DFT results

- Sb in the Ge dangling-bond site backed by two Ge and one O, near the interface between GeO2 and Ge(001), z = 0.8 Å into Ge, with z = 0 at interface 1: HISS (remark: one site in one model; one charge is only metastable; the same calculation in HSE06 missed its lab check) trap energy E_T − E_V for the +1/0 transition, referenced to the Ge valence band -1.27 eV